formula & case & theory & Hg–O(ligand carboxyl) bond distance (mean) [Å] & average Hg–O distance to the coordinated water molecules [Å] & number of H-bonds donated to outer-shell waters & number of hydrogen bonds donated to the solute by outer-shell water molecules \\
\hline
aqueous [Hg(C$_{2}$H$_{3}$O$_{2}$)$_{2}$(H$_{2}$O)$_{4}$] complex & octahedral, singlet, ligand bound by 2 carboxyl O; ligand, in any protonation state: acetate & B3LYP-D4/C-PCM with 12 explicit outer waters & 2.220 & 2.575 & 4 & 6 \\